a 3-atom Pd cluster on Ru(0001), lowest flat-lying form
functional: r2SCAN+rVV10
shortest Pd-Pd distance within the cluster: 2.77 Å
shortest distance to a surface Ru atom: 2.60 Å
net Bader charge on the cluster: -0.44 e
net Hirshfeld spin moment on the cluster: 0.0 μB
adhesion energy against the free cluster frozen in this shape (positive if bound): 9.40 eV

5-atom palladium nucleus on the surface of monolayer MoS2, lowest in energy among the flat-lying isomers
functional: r2SCAN+rVV10
shortest Pd-Pd distance within the cluster: 2.85 Å
shortest distance to a surface S atom: 2.23 Å
net Bader charge on the cluster: 0.63 e
net Hirshfeld spin moment on the cluster: 0.0 μB
adhesion energy against the free cluster frozen in this shape (positive if bound): 7.59 eV

Pd_6 on TiN(111) whose next N layer is fully replaced by NH, lowest in energy among the flat-lying isomers
functional: r2SCAN+rVV10
remark: an idealized termination; the flat form isn't level
shortest Pd-Pd distance within the cluster: 2.56 Å
shortest distance to a surface H atom: 2.06 Å
net Bader charge on the cluster: 0.01 e
net Hirshfeld spin moment on the cluster: 1.2 μB
adhesion energy against the free cluster frozen in this shape (positive if bound): 3.83 eV

Pd_5/CH3–Si(111) (one CH3 on each top-layer Si atom), minimum-energy piled-up or vertical arrangement
functional: r2SCAN+rVV10
remark: may include a change of the surface itself
shortest Pd-Pd distance within the cluster: 2.51 Å
shortest distance to a surface H atom: 1.92 Å
net Bader charge on the cluster: -0.43 e
net Hirshfeld spin moment on the cluster: 1.8 μB
adhesion energy against the free cluster frozen in this shape (positive if bound): 2.40 eV

adsorbed palladium cluster of 5 atoms on the clean W-terminated WC(0001) surface, lowest in energy among the flat-lying isomers
functional: r2SCAN+rVV10
shortest Pd-Pd distance within the cluster: 2.86 Å
shortest distance to a surface W atom: 2.59 Å
net Bader charge on the cluster: -2.44 e
net Hirshfeld spin moment on the cluster: 0.0 μB
adhesion energy against the free cluster frozen in this shape (positive if bound): 18.01 eV

Pd cluster of 6 atoms on the hydroxylated α-Al2O3(0001) surface, with 15.3 bridging OH per nm², minimum-energy piled-up or vertical arrangement
functional: r2SCAN+rVV10
shortest Pd-Pd distance within the cluster: 2.55 Å
shortest distance to a surface O atom: 2.19 Å
net Bader charge on the cluster: -0.04 e
net Hirshfeld spin moment on the cluster: 2.0 μB
adhesion energy against the free cluster frozen in this shape (positive if bound): 2.76 eV

Pd_2 supported on single-layer h-BN, lowest in energy among the flat-lying isomers
functional: r2SCAN+rVV10
shortest Pd-Pd distance within the cluster: 2.68 Å
shortest distance to a surface N atom: 2.17 Å
net Bader charge on the cluster: 0.06 e
net Hirshfeld spin moment on the cluster: 0.0 μB
adhesion energy against the free cluster frozen in this shape (positive if bound): 1.74 eV